First-principles data

LuV0.25Mn0.75O3 [Pnma], random alloy | r2SCAN+U | formation energy per atom -3.1 eV per atom
IrF<sub>5</sub> (iridium pentafluoride) [C2/c] | r2SCAN+rVV10 | formation energy per atom -1.6 eV per atom
Ir0.254Pd0.746 [Fm-3m], random alloy | r2SCAN meta-GGA | formation energy per atom 0.1 eV per atom
In<sub>x</sub>Mo<sub>1−x</sub>P (x = 0.625) [F-43m], random substitutional alloy | r2SCAN+rVV10 (remark: The cell didn't keep the structure that is given, since its atoms lie 0.42 Å (rms) from their sites, so its values are those of a distorted form) | formation energy per atom -0.1 eV per atom